DFT results

Aurivillius-phase Ta2Bi2SrO9 [Cmc21], point defect Cr_Bi; r²SCAN, against HSE06's band edges; donor ionization energy: 2.05 eV; depth of the defect's deepest level from the nearer band edge: 1.70 eV
Dy2O3 [P-3m1], point defect N_i; r²SCAN, against HSE06's band edges (remark: 4f levels left out); donor ionization energy: 3.91 eV; defect acceptor level above the valence band edge: 2.62 eV; depth of the defect's deepest level from the nearer band edge: 2.62 eV
Nd2BaS4 [I-42d], point defect P_S; r²SCAN+rVV10, against HSE06's band edges (remark: 4f levels left out); donor ionization energy: 1.39 eV; acceptor transition level of the dopant relative to the valence-band maximum: 1.37 eV; depth of the defect's deepest level from the nearer band edge: 1.37 eV
monoclinic WY2O6, vanadium dopant on an Y site; r²SCAN, against HSE06's band edges; donor ionization energy: 2.15 eV; defect acceptor level above the valence band edge: 3.91 eV; depth of the defect's deepest level from the nearer band edge: 2.26 eV
Hf3Sr2O8 [C2/m], point defect As_i; r²SCAN, against HSE06's band edges; donor ionization energy: 2.31 eV; defect acceptor level above the valence band edge: 3.64 eV; depth of the defect's deepest level from the nearer band edge: 2.85 eV
triclinic TaBiO4, point defect Ag_i; r²SCAN, against HSE06's band edges; donor ionization energy: 0.79 eV; defect acceptor level above the valence band edge: 3.38 eV; depth of the defect's deepest level from the nearer band edge: 0.79 eV
Ruddlesden-Popper TiSr2O4, point defect Ag_Sr; r²SCAN, against HSE06's band edges; donor ionization energy: 2.33 eV; defect acceptor level above the valence band edge: 1.19 eV; depth of the defect's deepest level from the nearer band edge: 1.19 eV
Mo2Ba3O9 [R-3c], point defect Cu_i; r²SCAN, against HSE06's band edges; donor ionization energy: 0.55 eV; defect acceptor level above the valence band edge: 3.66 eV; depth of the defect's deepest level from the nearer band edge: 1.34 eV
NbTaLi2O6 [R3], point defect Li_Ta; r²SCAN, against HSE06's band edges; donor ionization energy: 3.36 eV; defect acceptor level above the valence band edge: 1.99 eV; depth of the defect's deepest level from the nearer band edge: 1.99 eV
Zn2HgSe3 [Cc], point defect Tl_Zn; a hydrogen-like model (on r²SCAN+rVV10's band mass) (remark: a hydrogen-like estimate); donor ionization energy: 0.01 eV; depth of the defect's deepest level from the nearer band edge: 0.01 eV
Ga7ScN8 [Cm], point defect Ni_i; r²SCAN, against HSE06's band edges; donor ionization energy: 0.97 eV; depth of the defect's deepest level from the nearer band edge: 1.58 eV
wurtzite-derived TiZnN2, point defect Al_Ti; r²SCAN, against HSE06's band edges; donor ionization energy: 3.16 eV; depth of the defect's deepest level from the nearer band edge: 0.38 eV; aluminum acceptor depth relative to the valence band edge: 0.38 eV
AlIn3P4 [P-43m], point defect Ge_P; r²SCAN, against HSE06's band edges; donor ionization energy: 1.81 eV; defect acceptor level above the valence band edge: 0.64 eV; depth of the defect's deepest level from the nearer band edge: 0.64 eV
HgCu2SiTe3S [Cm], point defect Ni_i; r²SCAN+rVV10, against HSE06's band edges; donor ionization energy: 0.73 eV; depth of the defect's deepest level from the nearer band edge: 0.06 eV
weberite-type La3TaO7 [Cmcm], interstitial F; r²SCAN, against HSE06's band edges; donor ionization energy: 3.48 eV; depth of the defect's deepest level from the nearer band edge: 1.51 eV; defect acceptor level above the valence band edge: 1.51 eV
SnIn2MgAs4 [I-42m], point defect C_i; r²SCAN+rVV10, against HSE06's band edges; donor ionization energy: 0.32 eV; defect acceptor level above the valence band edge: 0.84 eV; depth of the defect's deepest level from the nearer band edge: 0.32 eV
N-Nb2O5, point defect Mg_i; a hydrogen-like model (on r²SCAN's band mass) (remark: a hydrogen-like estimate); donor ionization energy: 0.00 eV; depth of the defect's deepest level from the nearer band edge: 0.01 eV
Mg5Te4Se [P3m1], point defect Sb_Te; r²SCAN+rVV10, against HSE06's band edges; donor ionization energy: 2.39 eV; defect acceptor level above the valence band edge: 1.13 eV; depth of the defect's deepest level from the nearer band edge: 1.13 eV
L-Ta3LiO8, point defect Zr_Ta; r²SCAN, against HSE06's band edges; donor ionization energy: 4.19 eV; depth of the defect's deepest level from the nearer band edge: 1.01 eV; defect acceptor level above the valence band edge: 1.01 eV
Mg2Si [Fm-3m], interstitial C; r²SCAN, against HSE06's band edges; donor ionization energy: 0.28 eV; defect acceptor level above the valence band edge: 0.36 eV; depth of the defect's deepest level from the nearer band edge: 0.28 eV
realgar (As4S4) [P21/c], Mo on As's site; r²SCAN+rVV10, against HSE06's band edges; donor ionization energy: 1.44 eV; defect acceptor level above the valence band edge: 1.60 eV; depth of the defect's deepest level from the nearer band edge: 0.82 eV; peak emission energy Eem of the defect: 1.30 eV; classical carrier capture barrier ΔEb: 3.14 eV
SnLa3O6 [R-3], point defect Li_i; r²SCAN, against HSE06's band edges; donor ionization energy: 1.22 eV; defect acceptor level above the valence band edge: 2.09 eV; depth of the defect's deepest level from the nearer band edge: 1.22 eV
C5H4O2N4 [P-1], Co on N's site; r²SCAN+rVV10, against HSE06's band edges; donor ionization energy: 2.39 eV; defect acceptor level above the valence band edge: 2.32 eV; depth of the defect's deepest level from the nearer band edge: 0.83 eV
GaMg2SbN4 [Pmn21], point defect Li_i; a hydrogen-like model (on r²SCAN's band mass) (remark: a hydrogen-like estimate); donor ionization energy: 0.03 eV; depth of the defect's deepest level from the nearer band edge: 0.03 eV
MoN2 [P-6m2], point defect Cl_N; r²SCAN, against HSE06's band edges; donor ionization energy: 0.49 eV; depth of the defect's deepest level from the nearer band edge: 0.57 eV
Ga2Sr3O6 [I4/mmm], point defect Pd_Ga; r²SCAN, against HSE06's band edges; donor ionization energy: 2.21 eV; defect acceptor level above the valence band edge: 1.71 eV; depth of the defect's deepest level from the nearer band edge: 1.14 eV
Zn2HgMgSe4 [I-42m], point defect N_i; r²SCAN+rVV10, against HSE06's band edges; donor ionization energy: 1.39 eV; defect acceptor level above the valence band edge: 1.69 eV; depth of the defect's deepest level from the nearer band edge: 0.59 eV
gamma-Y2Si2O7, point defect Ag_i; r²SCAN, against HSE06's band edges; donor ionization energy: 1.75 eV; defect acceptor level above the valence band edge: 4.98 eV; depth of the defect's deepest level from the nearer band edge: 1.75 eV
BeSnAsP [Cc], Ir on Sn's site; r²SCAN, against HSE06's band edges; donor ionization energy: 1.02 eV; defect acceptor level above the valence band edge: 0.94 eV; depth of the defect's deepest level from the nearer band edge: 0.46 eV
MoBi14O24 [P1], point defect N_i; r²SCAN, against HSE06's band edges; donor ionization energy: 1.93 eV; defect acceptor level above the valence band edge: 1.87 eV; depth of the defect's deepest level from the nearer band edge: 1.87 eV
monoclinic ZrO2 [P21/c], Mo on Zr's site; r²SCAN, against HSE06's band edges; donor ionization energy: 2.40 eV; defect acceptor level above the valence band edge: 4.66 eV; depth of the defect's deepest level from the nearer band edge: 2.40 eV
monoclinic Al2SrO4, point defect Cu_i; r²SCAN, against HSE06's band edges; donor ionization energy: 1.07 eV; depth of the defect's deepest level from the nearer band edge: 1.54 eV; defect acceptor level above the valence band edge: 4.88 eV